Sr₂ZnPBi [Cmc2₁], Te(P), 25% Te by hybrid DFT (HSE06) => calculated widest gap near the Fermi level 0.346 eV, calculated gap between filled and empty levels 0.000 eV
Rb₂CaCl₂I₂(1 0 0) surface [I4/mmm], 5.3 Å film by optB88-vdW => electron affinity 1.43 eV
Sr₂Pt₃AgAl₄ [P4̄m2], Ca(Sr), 1 in 8 by SOGGA => substitution energy -0.12 eV
NaRhSe2 [R-3m], neutral Rh-on-Se antisite, 28-atom cell by r2SCAN50 => calculated gap between filled and empty levels 3.678 eV, net spin moment of the cell 1 μB, largest spin moment on one atom 1.152 μB
InGaAsSb [Pmm2], neutral In(Ga) (site 3 of 3), 24-atom cell, from the pure elements by hybrid DFT (HSE06) (remark: doubtful: it includes the strain energy of another functional's geometry) => defect formation energy 0.07 eV
antiperovskite Ti₃InN, Ge(In), 25% Ge by hybrid DFT (HSE06) => calculated gap between filled and empty levels 0.000 eV
Zr₂MoAu(1 1 0) surface [P4/mmm], 9.6 Å film by HSE03+SOC => calculated band gap 0.00 eV
Y₂MnFe₃Ge₄ [C222] by DFT (r2SCAN) => net moment 1.00 μB/atom
CoIn₂(0 1 0) surface [Fddd], 7.0 Å film by HSEsol => calculated band gap 0.00 eV
LuPdAs [P31m] by DFT-PBEsol => calculated gap between filled and empty levels 0.000 eV
HfZr₄Se₇Te₃ [P3m1], neutral Va(Zr) (site 4 of 4), 45-atom cell by MS1 => density of states within about 0.4 eV of the Fermi level 0.341 states/eV per atom
SrCaIr₄In₄ [Cmmm] by DFT (LDA) => density of states within about 0.4 eV of the Fermi level 0.488 states/eV per atom
Co4Pd3 [Immm], (010) surface, 8.8 Å film by DFT-PBEsol => mean distance to the nearest neighbour 2.458 Å, distance between the film's outermost nuclei 7.421 Å, shortest distance between two atoms 2.321 Å
BiTeS [C2/m], (110) surface, 4.1 Å film by DFT (r2SCAN) (remark: doubtful: the gap is so narrow that the bands may be crossed or inverted) => calculated smallest direct gap 0.028 eV
Ta3W2Mo2P7 [P3m1], Mn substituting for W (site 1 of 2), 1 in 6 by r2SCAN+rVV10 => substitution energy 0.69 eV
InAl₃N₄ [P2₁], Si(N) (site 1 of 4), 1 in 16 by GW (G₀W₀@r2SCAN) (remark: doubtful) => calculated widest gap near the Fermi level 1.317 eV
CoNi3Cu2 [P-3m1], (0001) surface, 6.1 Å film by DFT (r2SCAN) (remark: doubtful) => net moment 0.64 μB/atom
Ba₂PdZn₃Ga₄ [P4̄m2], neutral Va(Ga) (site 2 of 3), 30-atom cell by DFT-PBEsol => density of states within about 0.4 eV of the Fermi level 0.520 states/eV per atom
Ca₂PtAs₂(0 0 1) surface [C2/m], 9.6 Å film by hybrid DFT (HSE06) => work function 4.38 eV
Zr₄InGeN₂ [P6̄m2], neutral Nᵢ, 32-atom cell by DFT (r2SCAN) => largest shift of a host atom 0.231 Å
Ta₄RhGa [I422] by DFT-PBEsol => volume 16.6 Å³/atom
GeO₂(0 1 0) surface [Pna2₁], 7.2 Å film by DFT (r2SCAN) => surface energy 1.60 J/m2
Ti3RhZn2 [P4mm] by SevenNet-0 (machine-learned potential) => elastic constant C44 35.40 GPa, Poisson's ratio (Hill average) 0.407
Y₂Al₃Si₂(0 0 1) surface [C2/m], 19.3 Å film by mBEEF (remark: doubtful: it includes the strain energy of another functional's geometry) => surface energy 1.15 J/m2
Nb₂In₅, (100) slab, about 10 Å thick, with Zn for the outermost In by HSEsol => density of states within about 0.2 eV of the Fermi level 0.678 states/eV per atom
HfZr₂NbN₄(112̄0) surface [R3m], 7.9 Å film by r2SCAN+SOC (remark: doubtful: it includes the strain energy of another functional's geometry) => surface energy 2.67 J/m2
ScTiTaO₆(1 0 0) surface [P4₂nm], 9.4 Å film by hybrid DFT (HSE06) => calculated band gap 4.43 eV
Ca₄FeO₅ [I4/m] by PET-OMat-S (machine-learned potential) => volume 13.4 Å³/atom
MgHfO₃ [R3̄] by RPA@r2SCAN => energy of formation -3.43 eV/atom
Cd₅OS₄ [I4̄m2], Te(S) (site 2 of 2), 1 in 12 by DD-r2SCANH => calculated widest gap near the Fermi level 1.987 eV, calculated gap between filled and empty levels 1.987 eV
AgAl₇(112̄0) surface [R3̄m], 5.7 Å film by DFT (LDA) => work function 4.31 eV
Zr₄ZnGa(1 0 1) surface [P4/mcc], 6.1 Å film by DFT-PBEsol => work function 3.71 eV